Relaxed structures from a DFT study of the recoil ejection of Al from the surface of initially bare Al(110), then modified (added O: 2.2 per nm²)

They can include metastable forms, forms that only their symmetry keeps from distorting, and reference structures, such as a clean host or a free molecule. Many lattices were held, and may come from another functional. Learned potentials proposed many of the starting structures, and made any amorphous part.

A slab (64 Al and 2 O atoms), relaxed in r2SCAN with the first 24 atoms held:
66
Lattice="11.281 0 0 0 7.9769 0 0 0 24.3" pbc="T T F"
Al 1.41 1.994 2
Al 4.23 1.994 2
Al 7.051 1.994 2
Al 9.871 1.994 2
Al 1.41 5.983 2
Al 4.23 5.983 2
Al 7.051 5.983 2
Al 9.871 5.983 2
Al 0 0 3.41
Al 2.82 0 3.41
Al 5.641 0 3.41
Al 8.461 0 3.41
Al 0 3.988 3.41
Al 2.82 3.988 3.41
Al 5.641 3.988 3.41
Al 8.461 3.988 3.41
Al 1.41 1.994 4.82
Al 4.23 1.994 4.82
Al 7.051 1.994 4.82
Al 9.871 1.994 4.82
Al 1.41 5.983 4.82
Al 4.23 5.983 4.82
Al 7.051 5.983 4.82
Al 9.871 5.983 4.82
Al 0.008 0 6.238
Al 2.813 -0.001 6.238
Al 0.008 3.989 6.238
Al 2.813 3.989 6.238
Al 5.641 0.009 6.261
Al 8.461 0.009 6.261
Al 5.641 3.979 6.261
Al 8.461 3.979 6.261
Al 1.411 1.994 7.75
Al 1.411 5.982 7.727
Al 4.234 5.982 7.709
Al 7.051 5.982 7.681
Al 9.869 5.983 7.71
Al 4.232 1.994 7.752
Al 7.052 1.994 7.766
Al 9.872 1.994 7.751
Al 0.001 0.011 9.129
Al 2.823 0.01 9.129
Al 0.001 3.977 9.129
Al 2.823 3.977 9.129
Al 5.665 0.031 9.168
Al 8.44 0.031 9.168
Al 5.665 3.957 9.168
Al 8.441 3.957 9.169
Al 4.195 5.982 10.514
Al 7.054 5.983 10.467
Al 9.912 5.982 10.514
Al 1.414 1.994 10.631
Al 4.264 1.994 10.623
Al 9.844 1.994 10.622
Al 1.413 5.982 10.596
Al 7.054 1.995 11.157
Al 0.019 3.992 11.903
Al 2.809 3.993 11.903
Al 5.498 4.137 11.913
Al 8.61 4.137 11.913
Al 5.499 7.828 11.913
Al 8.609 7.828 11.913
Al 0.019 7.972 11.903
Al 2.809 7.971 11.903
O 7.054 0.614 12.443
O 7.054 3.376 12.443
